magnesium–zirconium neutral-atom pair in isolation, lowest state found, classical two-body scattering using the repulsive portion of V(R), COM collision energy by scalar-relativistic PBE0 (remark: not checked against measurements) -> momentum transfer cross-section σmt at a collision energy of 100 eV 3.72 Å², momentum transfer cross-section σmt at a collision energy of 300 eV 2.04 Å², momentum transfer cross-section σmt at a collision energy of 1000 eV 0.992 Å², momentum transfer cross-section σmt at a collision energy of 3000 eV 0.462 Å²
a-Al2O3 functionalized with OH at 7.2 groups/nm², surface Al atom (bonded to 5 O, and to F of the adsorbate; 2.1 Å below the adsorbate-free surface's top heavy atom) beside intact adsorbed CH2F2, θ = 0.90 nm⁻² by r²SCAN ΔSCF on r²SCAN+rVV10 geometries (remark: its lab check passed, but had no case like this; one small patch, and a learned potential made the glass; the surface is metastable, as it has a lower form; its calibration, in a metal, may not carry over) -> binding energy Eb of the aluminum 2p3/2 level with respect to the vacuum level of the surface without adsorbates (calibrated to one measured line) 80.11 eV
α-GeSe, Sn at the Se position (Sn(Se)) by r²SCAN+rVV10 with HSE06 band edges (remark: a further charge may be stable) -> most positive thermodynamically stable charge state 0.00 e, lowest stable defect charge state -2 e
3-atom Ti cluster on CH3-terminated Si(111), with one CH3 per top-layer Si atom by r²SCAN+rVV10 (remark: this method missed its lab check; reactions weren't searched for, so a lower one may exist) -> energy of the configuration with broken surface bonds relative to the lowest-energy intact one -3.91 eV
gas-phase dissociation NiCl2(OMe2) → NiCl(OMe2) + Cl by ωB97M-V//ωB97X-D3(BJ) (remark: not checked against measurements) -> BDE(0 K) 3.36 eV
polar orthorhombic (Pca21) HfO2 with 75% Zr on the cation sites, the dopants filling adjacent cation planes in turn, normal to the b axis, stress-free Zr24Hf8O64 supercell, uniform polarization switching through the Pbcm phase, oxygen passing through the cation planes by r²SCAN+rVV10 -> transition-state cell volume normalised by the number of cation sites 32.83 Å³, calculated band gap Eg (at the transition state) 4.6 eV
Br in place of one W atom 3.1 Å below the Si-terminated tetragonal WSi2(112) surface, Br relaxes off the site by rev-vdW-DF2 (remark: this method missed its lab check on pure metals; metastable, as a structure with a displaced host atom lies over 1 eV lower; reference state: metastable, as a structure with a displaced host atom lies lower) -> ΔE_seg (this site minus the equivalent site at 5.1 Å depth) -1.20 eV
amorphous HfO2 with 6.7 OH per 100 Å² of surface, reaction [C4H4N]* + Hf(NMe2)4 → NMe2* + [C4H4N]Hf(NMe2)3 (Hf(NMe2)4 = tetrakis(dimethylamido)hafnium) at a full inhibitor layer of pyrrole (bound by pyrrole + OH* → C4H4N* + H2O; 3.3 per nm²), lateral cell area: 1.19 nm² by ωB97M-V//r²SCAN+rVV10 (remark: not checked against measurements; from a constrained structure, not a true saddle; one patch of a glass that a learned potential made; the constraint may raise the top) -> TS energy relative to separated reactants 0.13 eV, ETS − EIS, with the adsorbed state as initial state (IS) 1.26 eV
gas-phase dissociative electron attachment e⁻ + Ir(EtCp)2 → Ir(EtCp) + EtCp⁻ by r²SCAN-D4//ωB97X-D3(BJ) (remark: not checked against measurements) -> reaction threshold energy from thermochemistry at 0 K 2.84 eV
CH2CHCO* → CHCHCO* + H* on Rh(111) by rev-vdW-DF2 (remark: not checked against measurements) -> ΔE_rxn (species adsorbed separately) -0.02 eV
amorphous Cu50Ta50 (a-Cu50Ta50), equal spin-up and spin-down densities imposed by RPBE on rescaled r²SCAN cells (remark: not checked against measurements; a learned potential made the glass) -> mass per unit volume 12.93 g/cm³
cobalt at the coincidence interface of copper (111) with silicon-terminated 3C-SiC(111), 1 solute per 0.72 nm², 13:9 surface unit cell match, twist angle 13.9°, SiC strain -1.4% and -1.4% by r²SCAN (remark: not checked against measurements; an idealized interface, with no sites tried inside the SiC; the conductor would break within itself first) -> free-surface segregation energy of a solute from a substitutional site in bulk Cu to the Cu fracture surface (negative if bound) 0.01 eV
amorphous Ga2O3, O atom (bonded to 3 Ga at 1.84 to 1.98 Å), defect-free, quenched sample 4 by HSE06 on r²SCAN geometries (remark: such values missed their lab check; a learned potential made the glass) -> electric quadrupole coupling constant C_Q of the O-17 nucleus 6.74 MHz
melt-quenched amorphous InGaZnO4 (quench rate 270 K/ps), H atom (neighbours Ga at 1.63 Å (which has 3 O), Zn at 2.02 Å (4 O), In at 2.19 Å (5 O); nearest O at 2.54 and 2.63 Å) at an O vacancy holding one H (charge 0; as H on metal; the missing O was bonded to 2 In, 1 Ga and 1 Zn; nearest metals Ga at 1.8 Å, Zn at 1.8 Å, In at 2.3 Å, In at 3.5 Å and In at 3.6 Å) by HSE06 on r²SCAN geometries (remark: not checked against measurements; a learned potential made the glass; this form is never the stable one in HSE06) -> isotropic hyperfine coupling a_iso(¹H) 6.5 MHz, ¹H A-tensor principal value (smallest by absolute value) 5.2 MHz, ¹H HFCC (intermediate-magnitude principal component) 5.8 MHz, principal hyperfine parameter Aii of ¹H (largest in magnitude) 8.4 MHz
SiF2I2(ads) → SiFI2(ads) + F(ads) on Si-terminated NiSi2(111) by harmonic transition-state theory on optB88-vdW//rev-vdW-DF2 (remark: the same calculation in rev-vdW-DF2 missed its lab check on barriers; only an estimate, as no saddle converged) -> 200 °C forward rate constant, log10(k/s⁻¹) 8.3, 300 °C forward rate constant, log10(k/s⁻¹) 9.1, 400 °C forward rate constant, log10(k/s⁻¹) 9.6, log10 of the reverse rate constant in s⁻¹ at 300 °C, per site at unit coverages 1.2, log10 of the reaction probability per gas-surface collision at 300 °C -3.1
the reaction CN* → C* + N* on Si-terminated IrSi(011) (axes b < a < c) by rev-vdW-DF2 (remark: the barrier may be too low, as DFT didn't follow the whole path) -> r(C···N) of the scissile bond in the transition structure 2.56 Å, magnitude of the imaginary vibrational wavenumber at the saddle point, slab kept rigid 150 cm⁻¹, net Bader charge on the adsorbate in the activated complex -1.52 e, ZPE(TS) − ZPE(reactant state) -0.07 eV
Al (Fm-3m), unsupported (110) film with a thickness of 0.42 nm, made, 3-atomic-layer-thick film by r²SCAN -> Fermi-level DOS per atom 0.412 states/(eV atom)
N_O in amorphous In-Ga-Zn-O (In:Ga:Zn = 5:1:6), at an O site originally bonded to Zn at 1.97 Å, In at 2.05 Å, In at 2.12 Å, Zn at 2.33 Å, Fermi level at the conduction band minimum, against ½N2 and ½O2 by r²SCAN (remark: a learned potential made the glass; not checked against measurements, and a related check on crystals missed; a single hole may be bound too weakly; one site in one model) -> formation energy in charge state 0 4.52 eV
gas-phase reaction Mo(N(CH3)2)4 → MoH(N(CH3)2)3 + CH3NCH2 by r²SCAN+rVV10//PBE0-D3(BJ) (remark: the same calculation in ωB97M-V missed its lab check on main-group barriers; the saddle lies below the separated products; the products need a change of spin) -> activation enthalpy at 298 K (one step) 92.9 kJ/mol
Ti-segregated Cu(111)/wz-AlN(000-1) coincidence interface, N-terminated, 1 solute per 0.72 nm², 13:9 surface unit cell match, twist angle 13.9°, AlN strain -2.2% and -2.2% by r²SCAN (remark: not checked against measurements; an idealized interface, with no sites tried inside the AlN; the fracture surfaces are metastable; the conductor would break within itself first; includes a transfer of charge that parted faces wouldn't have) -> free-surface segregation energy, solute on the AlN fracture surface, referenced to a substitutional site in bulk copper (negative if bound) -6.00 eV
gaseous CoBr2, name: cobalt dibromide by ωB97M-V//ωB97X-D3(BJ) (remark: a ground state's spin is unsure) -> cation energy change on optimisation from the neutral molecule's geometry -0.06 eV
Al_Ni substitutional defect at the Σ9 (221)[1-10] symmetric tilt GB in NiAl (CsCl type), antisite areal density 1/0.74 nm⁻² by r²SCAN (remark: not checked against measurements) -> ΔE_seg for the lowest-energy segregation site, bulk NiAl substitutional reference (negative = attractive) -1.22 eV
the reaction CH3CO* → CH3* + CO* on Ir(111) by optB88-vdW//rev-vdW-DF2 (remark: the same calculation in rev-vdW-DF2 missed its lab check) -> reaction barrier measured from the adsorbed reactant 1.38 eV
methylated a-SiO2 slab modeling SiOCH, bearing 2.8 Si-CH3 groups and 1.4 OH groups per nm², tris(acetylacetonato)iridium adsorbed on a full inhibitor layer of (dimethylamino)trimethylsilane (bound by SiMe3(NMe2) + H* → SiC3H9* + C2H7N; 0.7 per nm²), lateral cell area: 1.45 nm² by ωB97M-V//r²SCAN+rVV10 (remark: not checked against measurements; crowded by its periodic images; one patch of a glass that a learned potential made; the slab may have a lower form) -> molecular ΔE_ads (negative for binding) -1.16 eV